Formula  Space group  Case  Theory  Remark  Result
Si dangling bond (backed by three O) with added O near the interface of SiO2 on Si0.75Ge0.25(110) strained to Si  -  4.3 Å into the amorphous SiO2 from interface 2  TASK  one site in one model; shallow levels aren't counted; a lower structure may be missing  stable charge state q for EF anywhere in the Si0.75Ge0.25 band gap -1 e
Al3Sc (scandium trialuminide)  Pm-3m  L12 structure, in shear on (110) along [001], other stresses relaxed  DFT (r2SCAN)  past the first instability in r2SCAN  stored elastic energy under 24.5% shear deformation 230.0 meV per atom; stored elastic energy under 28% shear deformation 287.9 meV per atom; stored elastic energy under 31.5% shear deformation 349.2 meV per atom; stored elastic energy under 35% shear deformation 414.6 meV per atom; stored elastic energy under 38.5% shear deformation 481.5 meV per atom
elementary step MoF5* → MoF4* + F* on the Si termination of Mo3Si(110) at 17.7 nm⁻² Mo precoverage  -  1.35 nm² cell  RPBE//rev-vdW-DF2  the clean surface's value is doubtful; further bonds break past the saddle  difference in gas-referenced transition-state energy between the covered and clean surfaces (covered − clean) -3.01 eV
RuAl (ruthenium aluminide)  Pm-3m  random substitution of ruthenium by magnesium, 2.8 per 100 lattice sites, or 6% of the Ru sites  LDA on PBEsol geometries  -  g(EF), electronic density of states per atom at the Fermi level 0.73 states/(eV atom)
NbB2 (niobium diboride)  P6/mmm  interstitial Cl atom, most stable site, Cl taken from Cl2 gas  r2SCAN+rVV10 on rescaled r2SCAN geometries  not checked against measurements; the real crystal is probably full of vacancies, unlike this ideal one; the small cell strains the interstitial, raising its energy  solution energy without ZPE correction 11.13 eV; heat of solution with the ZPE correction calculated in r2SCAN 11.20 eV
gaseous HfCpMe3  -  name: (cyclopentadienyl)trimethylhafnium  G0W0@ωB97X-D3(BJ)//ωB97X-D3(BJ)  not checked against measurements  binding energy of occupied level 1, counted from the highest, with levels of like energy grouped 9.1 eV; binding energy of occupied level 2, counted from the highest, with levels of like energy grouped 9.5 eV; binding energy of occupied level 3, counted from the highest, with levels of like energy grouped 9.9 eV; binding energy of occupied level 4, counted from the highest, with levels of like energy grouped 13.1 eV; binding energy of occupied level 5, counted from the highest, with levels of like energy grouped 13.4 eV; binding energy of occupied level 6, counted from the highest, with levels of like energy grouped 13.5 eV
N vacancy complexed with added oxygen near the interface of a Si3N4 film with its Si(001) substrate  -  2.1 Å into the amorphous Si3N4 from interface 1  TASK  one site in one model; shallow levels aren't counted; includes a wider rearrangement of the stack; the defect moves or rebonds away from this site  charge state of lowest formation energy with EF at the silicon valence band edge 1 e; stable charge state at the Si CBM -1 e
wurtzite aluminum nitride  P6_3mc  Cr dopant on an Al site, charge -1, spin 2, about C3v symmetry, nucleus: Al with 4 N at 1.85 to 1.91 Å, 3.08 Å from the atom with the most spin, mean of 3 alike  PBEsol on HSE06 geometries  the isotropic part lacks core polarization  isotropic ²⁷Al HFCC 2.91 MHz; ²⁷Al dipolar hyperfine coupling b (A∥ = a_iso + 2b) 0.63 MHz
NbN (niobium mononitride)  P-6m2  Mn diffusion via vacancies, on N's site, paired with a vacancy of N  DFT (r2SCAN)  this method missed its lab check; an upper bound; a lower path may be missing  diffusion activation energy at constant vacancy concentration 2.91 eV
HfZrO4  Pc  interstitial N, net spin 1 μB at charge -2 and 0 μB at charge -3  HSE06 + one-dimensional multiphonon theory  one charge is never the lowest (negative U); the same atoms are lower as another defect; such values missed their lab check badly, and real capture can be far faster  σn(T = 300 K) for direct multiphonon capture of an electron at a defect of charge -2 1.1e-21 cm²; σn(T = 150 K) for direct multiphonon capture of an electron at a defect of charge -2 1.8e-23 cm²; σn(T = 450 K) for direct multiphonon capture of an electron at a defect of charge -2 1.3e-20 cm²; Cn (300 K, direct multiphonon capture, defect charge q = -2 before capture) 1e-14 cm³/s; thermal activation energy of σn near 300 K, electron capture at q = -2 0.16 eV
a-InGaZnO (In:Ga:Zn = 4:1:1)  -  O atom (bonded to 3 In at 2.11 to 2.16 Å), defect-free, quenched sample 5  HSE06 on r2SCAN geometries  such values missed their lab check; a learned potential made the glass  C_Q (e²qQ/h) of ¹⁷O 3.33 MHz
amorphous In-Ga oxide (In:Ga = 3:1)  -  O atom (bonded to 3 In and 1 Ga; 3.88 Å from the defect) at interstitial H (charge -1; as a hydroxyl; nearest metals Ga at 2.7 Å, Ga at 2.7 Å, In at 2.8 Å, In at 2.8 Å and Ga at 3.2 Å)  DFT (r2SCAN)  not checked against measurements; a learned potential made the glass; metals trap two of the electrons, and in HSE06 such forms are almost never as stable as charge +1; includes a lasting rearrangement of the glass; without the cell's charged background, about 0.2 eV higher per unit of positive charge; with the core hole its sign may differ  initial-state ΔBE(O 1s) vs. the O mean in the defect-free film 0.79 eV; initial-state O 1s core-level binding energy shift relative to the same atom in the defect-free structure 0.06 eV